Relaxed structures from a DFT study of W(CO)6 adsorbed on hydroxylated rutile SnO2(110), with 4.7 terminal OH and 4.7 bridging OH per nm²

They can include metastable forms and reference structures, such as a clean host or a free molecule. Learned potentials proposed many of the starting structures, and made any amorphous part.

A slab (C6H24O114Sn48W), relaxed in r2SCAN+rVV10 with the first 90 atoms held:
193
Lattice="11.7086 0 0 4.0184 10.9974 0 0 0 36" pbc="T T F"
H 0.828 0.143 5.003
H 3.453 1.976 5.006
H 6.062 3.806 5
H 8.692 5.643 5.003
H 11.317 7.475 5.007
H 13.927 9.304 5.001
O 2.922 1.295 5.444
O 5.537 3.125 5.444
O 8.164 4.962 5.444
O 10.786 6.794 5.445
O 13.402 8.622 5.445
O 4.319 10.459 5.444
H 6.565 1.755 5.693
H 9.187 3.588 5.692
H 11.807 5.422 5.694
H 2.718 7.256 5.695
H 5.341 9.089 5.694
H 7.963 10.921 5.693
O 7.095 1.01 6.107
O 9.716 2.843 6.107
O 12.337 4.676 6.109
O 3.249 6.51 6.108
O 5.871 8.343 6.108
O 8.492 10.176 6.108
O 9.669 0.12 7.24
O 12.29 1.953 7.241
O 3.202 3.786 7.242
O 5.824 5.619 7.24
O 8.445 7.452 7.241
O 11.066 9.284 7.242
Sn 2.659 1.777 7.392
Sn 5.279 3.61 7.392
Sn 7.901 5.443 7.391
Sn 10.522 7.275 7.392
Sn 13.143 9.109 7.392
Sn 4.056 10.942 7.392
Sn 8.5 1.793 7.465
Sn 11.122 3.626 7.466
Sn 2.034 5.459 7.466
Sn 4.655 7.292 7.465
Sn 7.277 9.125 7.465
Sn 9.898 10.958 7.466
O 4.719 1.633 7.638
O 7.339 3.466 7.635
O 9.961 5.299 7.638
O 12.582 7.132 7.638
O 3.494 8.965 7.635
O 6.116 10.798 7.637
O 7.262 0.776 8.745
O 9.883 2.609 8.745
O 12.504 4.442 8.746
O 3.417 6.274 8.745
O 6.038 8.107 8.745
O 8.659 9.94 8.746
O 11.658 0.071 9.449
O 2.571 1.904 9.449
O 5.192 3.738 9.449
O 7.813 5.571 9.449
O 10.434 7.403 9.45
O 13.056 9.236 9.45
Sn 1.314 0.911 10.747
O 5.114 1.058 10.712
Sn 3.936 2.744 10.747
O 7.735 2.891 10.712
Sn 6.556 4.577 10.747
O 10.356 4.724 10.713
Sn 9.178 6.41 10.747
O 12.977 6.557 10.713
Sn 11.799 8.243 10.747
O 3.89 8.39 10.713
Sn 14.42 10.076 10.748
O 6.511 10.223 10.714
Sn 7.173 0.904 10.802
Sn 9.794 2.737 10.802
Sn 12.415 4.57 10.802
Sn 3.328 6.403 10.802
Sn 5.949 8.236 10.802
Sn 8.57 10.069 10.803
O 9.226 0.759 10.857
O 11.847 2.592 10.857
O 2.76 4.425 10.857
O 5.381 6.258 10.858
O 8.002 8.091 10.858
O 10.623 9.924 10.857
O 2.657 1.782 12.054
O 5.278 3.615 12.054
O 7.899 5.448 12.054
O 10.52 7.28 12.055
O 13.141 9.114 12.055
O 4.054 10.947 12.054
O 7.123 0.976 12.848
O 9.744 2.808 12.848
O 12.366 4.642 12.848
O 3.277 6.475 12.848
O 5.898 8.308 12.848
O 8.521 10.141 12.848
O 9.642 0.164 14.044
O 12.262 1.997 14.045
O 3.177 3.832 14.045
O 5.796 5.663 14.042
O 8.416 7.496 14.045
O 11.041 9.33 14.046
Sn 11.694 0.019 14.101
Sn 2.607 1.853 14.099
Sn 5.229 3.686 14.101
Sn 7.849 5.518 14.1
Sn 10.47 7.352 14.099
Sn 13.093 9.184 14.102
Sn 5.846 0.014 14.155
O 4.667 1.699 14.189
Sn 8.466 1.845 14.155
O 7.288 3.531 14.19
Sn 11.086 3.679 14.154
O 9.908 5.364 14.19
Sn 13.709 5.513 14.156
O 12.53 7.198 14.19
Sn 4.62 7.344 14.153
O 3.443 9.03 14.191
Sn 7.242 9.178 14.154
O 6.063 10.863 14.19
O 12.454 4.514 15.449
O 8.609 10.013 15.449
O 7.212 0.852 15.455
O 9.83 2.683 15.453
O 3.366 6.353 15.455
O 5.984 8.181 15.452
O 11.604 0.141 16.159
O 2.52 1.981 16.154
O 5.144 3.814 16.158
O 7.756 5.643 16.157
O 10.383 7.479 16.152
O 13.009 9.312 16.16
O 5.061 1.119 17.255
O 7.686 2.953 17.28
O 10.306 4.787 17.252
O 12.924 6.619 17.256
O 3.841 8.452 17.288
O 6.462 10.285 17.254
Sn 1.283 0.959 17.431
Sn 3.903 2.794 17.434
Sn 6.522 4.627 17.444
Sn 9.145 6.457 17.429
Sn 11.765 8.292 17.433
Sn 14.386 10.127 17.445
Sn 7.121 0.977 17.514
Sn 9.746 2.811 17.51
Sn 12.365 4.641 17.504
Sn 3.275 6.475 17.516
Sn 5.903 8.307 17.507
Sn 8.521 10.14 17.504
O 7.979 8.131 17.65
O 9.2 0.803 17.672
O 11.822 2.63 17.653
O 2.735 4.467 17.655
O 5.352 6.302 17.678
O 10.598 9.965 17.659
O 2.688 1.742 18.792
O 5.307 3.572 18.796
O 7.931 5.413 18.794
O 10.543 7.246 18.786
O 13.172 9.068 18.804
O 4.096 10.902 18.797
H 3.22 0.996 19.202
H 5.835 2.82 19.206
H 8.463 4.668 19.21
H 11.071 6.514 19.218
H 13.702 8.305 19.196
H 4.633 10.156 19.201
O 6.818 1.436 19.461
O 9.518 3.335 19.452
O 12.115 5.112 19.45
O 2.962 6.938 19.466
O 5.691 8.825 19.452
O 8.261 10.619 19.454
H 6.242 0.766 19.859
H 11.564 4.441 19.88
H 2.388 6.262 19.858
H 7.71 9.944 19.878
H 9.095 2.623 19.95
H 5.264 8.129 19.968
O 9.63 0.631 20.885
O 11.872 7.443 21.444
C 13.657 10.819 21.691
O 4.59 8.015 22.145
C 12.509 8.163 22.062
C 3.634 8.533 22.501
W 13.642 9.432 23.197
C 11.931 10.3 23.917
C 14.783 10.697 24.336
O 10.974 10.78 24.316
C 13.59 8.09 24.744
O 11.403 0.405 24.968
O 13.556 7.346 25.61

A slab (C6H24O114Sn48W), relaxed in r2SCAN+rVV10 with the first 90 atoms held:
193
Lattice="11.7086 0 0 4.0184 10.9974 0 0 0 36" pbc="T T F"
H 0.828 0.143 5.003
H 3.453 1.976 5.006
H 6.062 3.806 5
H 8.692 5.643 5.003
H 11.317 7.475 5.007
H 13.927 9.304 5.001
O 2.922 1.295 5.444
O 5.537 3.125 5.444
O 8.164 4.962 5.444
O 10.786 6.794 5.445
O 13.402 8.622 5.445
O 4.319 10.459 5.444
H 6.565 1.755 5.693
H 9.187 3.588 5.692
H 11.807 5.422 5.694
H 2.718 7.256 5.695
H 5.341 9.089 5.694
H 7.963 10.921 5.693
O 7.095 1.01 6.107
O 9.716 2.843 6.107
O 12.337 4.676 6.109
O 3.249 6.51 6.108
O 5.871 8.343 6.108
O 8.492 10.176 6.108
O 9.669 0.12 7.24
O 12.29 1.953 7.241
O 3.202 3.786 7.242
O 5.824 5.619 7.24
O 8.445 7.452 7.241
O 11.066 9.284 7.242
Sn 2.659 1.777 7.392
Sn 5.279 3.61 7.392
Sn 7.901 5.443 7.391
Sn 10.522 7.275 7.392
Sn 13.143 9.109 7.392
Sn 4.056 10.942 7.392
Sn 8.5 1.793 7.465
Sn 11.122 3.626 7.466
Sn 2.034 5.459 7.466
Sn 4.655 7.292 7.465
Sn 7.277 9.125 7.465
Sn 9.898 10.958 7.466
O 4.719 1.633 7.638
O 7.339 3.466 7.635
O 9.961 5.299 7.638
O 12.582 7.132 7.638
O 3.494 8.965 7.635
O 6.116 10.798 7.637
O 7.262 0.776 8.745
O 9.883 2.609 8.745
O 12.504 4.442 8.746
O 3.417 6.274 8.745
O 6.038 8.107 8.745
O 8.659 9.94 8.746
O 11.658 0.071 9.449
O 2.571 1.904 9.449
O 5.192 3.738 9.449
O 7.813 5.571 9.449
O 10.434 7.403 9.45
O 13.056 9.236 9.45
Sn 1.314 0.911 10.747
O 5.114 1.058 10.712
Sn 3.936 2.744 10.747
O 7.735 2.891 10.712
Sn 6.556 4.577 10.747
O 10.356 4.724 10.713
Sn 9.178 6.41 10.747
O 12.977 6.557 10.713
Sn 11.799 8.243 10.747
O 3.89 8.39 10.713
Sn 14.42 10.076 10.748
O 6.511 10.223 10.714
Sn 7.173 0.904 10.802
Sn 9.794 2.737 10.802
Sn 12.415 4.57 10.802
Sn 3.328 6.403 10.802
Sn 5.949 8.236 10.802
Sn 8.57 10.069 10.803
O 9.226 0.759 10.857
O 11.847 2.592 10.857
O 2.76 4.425 10.857
O 5.381 6.258 10.858
O 8.002 8.091 10.858
O 10.623 9.924 10.857
O 2.657 1.782 12.054
O 5.278 3.615 12.054
O 7.899 5.448 12.054
O 10.52 7.28 12.055
O 13.141 9.114 12.055
O 4.054 10.947 12.054
O 7.123 0.977 12.847
O 9.743 2.809 12.848
O 12.366 4.642 12.847
O 3.278 6.475 12.848
O 5.898 8.308 12.848
O 8.519 10.141 12.848
O 9.643 0.166 14.043
O 12.262 1.997 14.043
O 3.176 3.832 14.045
O 5.796 5.663 14.043
O 8.417 7.496 14.044
O 11.039 9.33 14.044
Sn 11.695 0.019 14.102
Sn 2.607 1.853 14.099
Sn 5.229 3.686 14.1
Sn 7.849 5.518 14.1
Sn 10.47 7.352 14.099
Sn 13.092 9.185 14.1
Sn 5.845 0.013 14.153
O 4.666 1.7 14.191
Sn 8.467 1.847 14.155
O 7.288 3.532 14.189
Sn 11.087 3.679 14.152
O 9.908 5.364 14.191
Sn 13.709 5.513 14.155
O 12.53 7.198 14.188
Sn 4.621 7.344 14.155
O 3.443 9.03 14.193
Sn 7.241 9.177 14.156
O 6.063 10.863 14.19
O 7.212 0.849 15.45
O 12.454 4.512 15.449
O 9.834 2.684 15.453
O 3.366 6.351 15.455
O 5.984 8.181 15.454
O 8.608 10.016 15.45
O 11.607 0.146 16.16
O 2.517 1.98 16.154
O 5.141 3.816 16.157
O 7.758 5.646 16.157
O 10.381 7.48 16.153
O 13.007 9.313 16.156
O 12.921 6.619 17.241
O 5.067 1.119 17.261
O 7.684 2.954 17.259
O 10.308 4.787 17.268
O 3.841 8.451 17.287
O 6.458 10.284 17.257
Sn 1.282 0.961 17.44
Sn 3.904 2.79 17.429
Sn 6.522 4.627 17.442
Sn 9.145 6.46 17.434
Sn 11.765 8.294 17.432
Sn 14.387 10.125 17.441
Sn 7.125 0.976 17.506
Sn 9.744 2.811 17.512
Sn 12.365 4.644 17.502
Sn 3.272 6.476 17.515
Sn 5.901 8.307 17.512
Sn 8.52 10.141 17.506
O 9.201 0.802 17.661
O 11.824 2.638 17.67
O 2.733 4.463 17.666
O 5.349 6.3 17.672
O 7.978 8.133 17.653
O 10.597 9.968 17.661
O 2.705 1.73 18.787
O 5.311 3.559 18.795
O 7.934 5.407 18.792
O 10.546 7.249 18.79
O 13.168 9.074 18.793
O 4.084 10.91 18.799
H 3.239 0.973 19.188
H 5.852 2.805 19.191
H 8.465 4.658 19.204
H 11.079 6.504 19.203
H 13.693 8.32 19.204
H 4.61 10.169 19.22
O 12.121 5.172 19.447
O 6.878 1.482 19.451
O 9.473 3.293 19.458
O 2.932 6.921 19.462
O 5.682 8.81 19.46
O 8.245 10.623 19.453
H 2.302 6.271 19.813
H 6.383 0.805 19.934
H 8.936 2.612 19.889
H 11.65 4.476 19.926
H 7.693 9.947 19.875
H 5.269 8.091 19.957
O 5.474 5.842 20.822
O 1.34 2.942 21.139
C 4.807 5.19 21.482
C 2.235 3.398 21.684
O 5.419 1.499 22.135
C 4.83 2.44 22.412
W 3.747 4.114 22.874
C 2.622 5.795 23.205
O 13.696 6.733 23.356
C 5.154 4.713 24.231
C 2.834 3.145 24.425
O 5.928 5.032 25.009
O 2.344 2.616 25.312

A slab (C6H24O114Sn48W), relaxed in r2SCAN+rVV10 with the first 90 atoms held:
193
Lattice="11.7086 0 0 4.0184 10.9974 0 0 0 36" pbc="T T F"
H 0.828 0.143 5.003
H 3.453 1.976 5.006
H 6.062 3.806 5
H 8.692 5.643 5.003
H 11.317 7.475 5.007
H 13.927 9.304 5.001
O 2.922 1.295 5.444
O 5.537 3.125 5.444
O 8.164 4.962 5.444
O 10.786 6.794 5.445
O 13.402 8.622 5.445
O 4.319 10.459 5.444
H 6.565 1.755 5.693
H 9.187 3.588 5.692
H 11.807 5.422 5.694
H 2.718 7.256 5.695
H 5.341 9.089 5.694
H 7.963 10.921 5.693
O 7.095 1.01 6.107
O 9.716 2.843 6.107
O 12.337 4.676 6.109
O 3.249 6.51 6.108
O 5.871 8.343 6.108
O 8.492 10.176 6.108
O 9.669 0.12 7.24
O 12.29 1.953 7.241
O 3.202 3.786 7.242
O 5.824 5.619 7.24
O 8.445 7.452 7.241
O 11.066 9.284 7.242
Sn 2.659 1.777 7.392
Sn 5.279 3.61 7.392
Sn 7.901 5.443 7.391
Sn 10.522 7.275 7.392
Sn 13.143 9.109 7.392
Sn 4.056 10.942 7.392
Sn 8.5 1.793 7.465
Sn 11.122 3.626 7.466
Sn 2.034 5.459 7.466
Sn 4.655 7.292 7.465
Sn 7.277 9.125 7.465
Sn 9.898 10.958 7.466
O 4.719 1.633 7.638
O 7.339 3.466 7.635
O 9.961 5.299 7.638
O 12.582 7.132 7.638
O 3.494 8.965 7.635
O 6.116 10.798 7.637
O 7.262 0.776 8.745
O 9.883 2.609 8.745
O 12.504 4.442 8.746
O 3.417 6.274 8.745
O 6.038 8.107 8.745
O 8.659 9.94 8.746
O 11.658 0.071 9.449
O 2.571 1.904 9.449
O 5.192 3.738 9.449
O 7.813 5.571 9.449
O 10.434 7.403 9.45
O 13.056 9.236 9.45
Sn 1.314 0.911 10.747
O 5.114 1.058 10.712
Sn 3.936 2.744 10.747
O 7.735 2.891 10.712
Sn 6.556 4.577 10.747
O 10.356 4.724 10.713
Sn 9.178 6.41 10.747
O 12.977 6.557 10.713
Sn 11.799 8.243 10.747
O 3.89 8.39 10.713
Sn 14.42 10.076 10.748
O 6.511 10.223 10.714
Sn 7.173 0.904 10.802
Sn 9.794 2.737 10.802
Sn 12.415 4.57 10.802
Sn 3.328 6.403 10.802
Sn 5.949 8.236 10.802
Sn 8.57 10.069 10.803
O 9.226 0.759 10.857
O 11.847 2.592 10.857
O 2.76 4.425 10.857
O 5.381 6.258 10.858
O 8.002 8.091 10.858
O 10.623 9.924 10.857
O 2.657 1.782 12.054
O 5.278 3.615 12.054
O 7.899 5.448 12.054
O 10.52 7.28 12.055
O 13.141 9.114 12.055
O 4.054 10.947 12.054
O 7.123 0.977 12.848
O 9.743 2.809 12.848
O 12.366 4.642 12.848
O 3.278 6.475 12.848
O 5.899 8.308 12.849
O 8.519 10.141 12.848
O 9.643 0.166 14.044
O 12.263 1.997 14.043
O 3.176 3.831 14.046
O 5.796 5.663 14.044
O 8.417 7.496 14.044
O 11.039 9.329 14.044
Sn 11.695 0.019 14.102
Sn 2.607 1.853 14.1
Sn 5.229 3.686 14.101
Sn 7.849 5.518 14.101
Sn 10.47 7.351 14.1
Sn 13.092 9.185 14.101
Sn 5.845 0.013 14.153
O 4.666 1.699 14.192
Sn 8.467 1.847 14.156
O 7.288 3.531 14.19
Sn 11.087 3.678 14.153
O 9.908 5.364 14.192
Sn 13.709 5.513 14.156
O 12.53 7.198 14.189
Sn 4.621 7.344 14.155
O 3.443 9.03 14.193
Sn 7.241 9.177 14.156
O 6.064 10.863 14.19
O 7.212 0.849 15.45
O 12.454 4.512 15.449
O 9.834 2.684 15.454
O 3.367 6.35 15.455
O 5.984 8.181 15.454
O 8.608 10.016 15.451
O 11.607 0.147 16.161
O 2.517 1.979 16.156
O 5.141 3.815 16.158
O 7.758 5.646 16.158
O 10.381 7.479 16.154
O 13.007 9.313 16.157
O 12.922 6.619 17.242
O 5.067 1.12 17.264
O 7.683 2.954 17.256
O 10.309 4.787 17.27
O 3.842 8.451 17.285
O 6.458 10.284 17.258
Sn 1.282 0.961 17.442
Sn 3.904 2.79 17.432
Sn 6.523 4.627 17.442
Sn 9.145 6.459 17.436
Sn 11.765 8.293 17.433
Sn 14.388 10.125 17.441
Sn 7.126 0.976 17.505
Sn 9.744 2.811 17.513
Sn 12.366 4.644 17.503
Sn 3.273 6.475 17.514
Sn 5.902 8.307 17.512
Sn 8.52 10.141 17.508
O 9.202 0.801 17.66
O 11.824 2.638 17.673
O 2.734 4.463 17.664
O 5.349 6.3 17.673
O 7.978 8.132 17.654
O 10.598 9.968 17.663
O 2.702 1.732 18.791
O 5.31 3.561 18.798
O 7.934 5.406 18.793
O 10.547 7.248 18.791
O 13.169 9.073 18.793
O 4.085 10.908 18.8
H 3.235 0.976 19.193
H 5.852 2.807 19.192
H 8.465 4.655 19.203
H 11.079 6.504 19.205
H 13.696 8.32 19.204
H 4.612 10.166 19.22
O 6.884 1.483 19.45
O 12.128 5.175 19.447
O 9.466 3.288 19.459
O 2.938 6.92 19.462
O 5.679 8.807 19.46
O 8.245 10.62 19.454
H 2.307 6.27 19.812
H 6.394 0.806 19.937
H 8.92 2.609 19.882
H 11.679 4.474 19.938
H 7.695 9.944 19.877
H 5.263 8.089 19.956
O 5.5 5.855 20.862
O 1.446 3.064 21.235
C 4.898 5.18 21.56
C 2.357 3.455 21.803
O 5.476 1.414 22.106
C 4.933 2.372 22.415
W 3.925 4.06 22.98
C 2.869 5.74 23.493
O 13.982 6.676 23.767
C 5.433 4.56 24.27
C 3.053 3.036 24.521
O 6.269 4.825 25.001
O 2.578 2.474 25.395

A slab (C6H24O114Sn48W), relaxed in r2SCAN+rVV10 with the first 90 atoms held:
193
Lattice="11.7086 0 0 4.0184 10.9974 0 0 0 36" pbc="T T F"
H 0.828 0.143 5.003
H 3.453 1.976 5.006
H 6.062 3.806 5
H 8.692 5.643 5.003
H 11.317 7.475 5.007
H 13.927 9.304 5.001
O 2.922 1.295 5.444
O 5.537 3.125 5.444
O 8.164 4.962 5.444
O 10.786 6.794 5.445
O 13.402 8.622 5.445
O 4.319 10.459 5.444
H 6.565 1.755 5.693
H 9.187 3.588 5.692
H 11.807 5.422 5.694
H 2.718 7.256 5.695
H 5.341 9.089 5.694
H 7.963 10.921 5.693
O 7.095 1.01 6.107
O 9.716 2.843 6.107
O 12.337 4.676 6.109
O 3.249 6.51 6.108
O 5.871 8.343 6.108
O 8.492 10.176 6.108
O 9.669 0.12 7.24
O 12.29 1.953 7.241
O 3.202 3.786 7.242
O 5.824 5.619 7.24
O 8.445 7.452 7.241
O 11.066 9.284 7.242
Sn 2.659 1.777 7.392
Sn 5.279 3.61 7.392
Sn 7.901 5.443 7.391
Sn 10.522 7.275 7.392
Sn 13.143 9.109 7.392
Sn 4.056 10.942 7.392
Sn 8.5 1.793 7.465
Sn 11.122 3.626 7.466
Sn 2.034 5.459 7.466
Sn 4.655 7.292 7.465
Sn 7.277 9.125 7.465
Sn 9.898 10.958 7.466
O 4.719 1.633 7.638
O 7.339 3.466 7.635
O 9.961 5.299 7.638
O 12.582 7.132 7.638
O 3.494 8.965 7.635
O 6.116 10.798 7.637
O 7.262 0.776 8.745
O 9.883 2.609 8.745
O 12.504 4.442 8.746
O 3.417 6.274 8.745
O 6.038 8.107 8.745
O 8.659 9.94 8.746
O 11.658 0.071 9.449
O 2.571 1.904 9.449
O 5.192 3.738 9.449
O 7.813 5.571 9.449
O 10.434 7.403 9.45
O 13.056 9.236 9.45
Sn 1.314 0.911 10.747
O 5.114 1.058 10.712
Sn 3.936 2.744 10.747
O 7.735 2.891 10.712
Sn 6.556 4.577 10.747
O 10.356 4.724 10.713
Sn 9.178 6.41 10.747
O 12.977 6.557 10.713
Sn 11.799 8.243 10.747
O 3.89 8.39 10.713
Sn 14.42 10.076 10.748
O 6.511 10.223 10.714
Sn 7.173 0.904 10.802
Sn 9.794 2.737 10.802
Sn 12.415 4.57 10.802
Sn 3.328 6.403 10.802
Sn 5.949 8.236 10.802
Sn 8.57 10.069 10.803
O 9.226 0.759 10.857
O 11.847 2.592 10.857
O 2.76 4.425 10.857
O 5.381 6.258 10.858
O 8.002 8.091 10.858
O 10.623 9.924 10.857
O 2.657 1.782 12.054
O 5.278 3.615 12.054
O 7.899 5.448 12.054
O 10.52 7.28 12.055
O 13.141 9.114 12.055
O 4.054 10.947 12.054
O 7.125 0.978 12.847
O 5.898 8.303 12.849
O 8.52 10.139 12.848
O 9.748 2.807 12.851
O 12.369 4.638 12.851
O 3.28 6.471 12.851
O 11.039 9.33 14.046
Sn 5.849 0.013 14.141
Sn 11.695 0.018 14.099
O 9.64 0.164 14.052
Sn 2.609 1.85 14.1
O 12.264 1.997 14.059
Sn 5.231 3.683 14.103
O 3.179 3.827 14.06
Sn 7.852 5.517 14.097
O 5.797 5.66 14.058
Sn 10.473 7.35 14.1
O 8.418 7.499 14.055
Sn 13.093 9.182 14.1
O 4.67 1.697 14.201
Sn 8.467 1.845 14.152
O 7.287 3.528 14.196
Sn 11.088 3.68 14.16
O 9.91 5.365 14.188
Sn 13.71 5.51 14.158
O 12.531 7.196 14.193
Sn 4.62 7.343 14.159
O 3.442 9.029 14.193
Sn 7.24 9.177 14.151
O 6.064 10.862 14.189
O 8.603 10.042 15.45
O 7.199 0.857 15.456
O 9.816 2.69 15.459
O 12.458 4.511 15.456
O 3.367 6.346 15.458
O 5.986 8.189 15.454
O 11.611 0.139 16.156
O 2.543 1.95 16.167
O 5.156 3.787 16.176
O 7.774 5.623 16.154
O 10.385 7.485 16.157
O 12.999 9.312 16.16
O 10.31 4.789 17.239
O 7.658 2.925 17.337
O 12.932 6.614 17.263
O 3.845 8.446 17.264
O 6.468 10.289 17.284
Sn 1.274 0.957 17.442
O 5.094 1.125 17.41
Sn 3.899 2.794 17.444
Sn 6.531 4.633 17.44
Sn 9.151 6.455 17.434
Sn 11.774 8.279 17.443
Sn 14.394 10.114 17.433
Sn 7.147 0.945 17.508
Sn 9.744 2.816 17.511
Sn 12.364 4.64 17.516
Sn 3.279 6.47 17.518
Sn 5.899 8.303 17.51
Sn 8.519 10.126 17.489
O 7.977 8.125 17.634
O 9.213 0.8 17.659
O 11.821 2.629 17.653
O 2.734 4.46 17.656
O 5.359 6.298 17.651
O 10.596 9.957 17.664
O 2.674 1.758 18.808
O 5.264 3.647 18.82
O 7.928 5.419 18.79
O 10.55 7.239 18.795
O 13.168 9.086 18.794
O 4.085 10.891 18.789
H 8.467 4.677 19.212
H 11.075 6.497 19.223
H 13.693 8.355 19.239
H 4.617 10.156 19.216
H 3.176 1.037 19.259
H 5.729 3.01 19.389
O 9.504 3.382 19.431
O 12.11 5.13 19.455
O 3.036 6.972 19.455
O 5.674 8.797 19.459
O 8.268 10.485 19.477
O 7.14 1.305 19.59
H 11.613 4.44 19.918
H 2.523 6.305 19.933
H 5.171 8.118 19.932
H 7.676 9.819 19.862
H 9.077 2.685 19.952
H 9.719 10.508 20.145
C 7.308 0.532 20.632
O 10.532 10.505 20.75
O 11.547 1.793 21.131
C 10.486 1.482 21.447
O 13.572 8.908 21.855
O 7.624 3.94 22.145
C 13.277 9.998 22.051
C 8.037 2.872 22.246
W 8.709 0.951 22.296
C 7.128 0.423 23.492
C 9.717 1.175 24.039
O 6.284 0.134 24.205
O 10.257 1.284 25.045
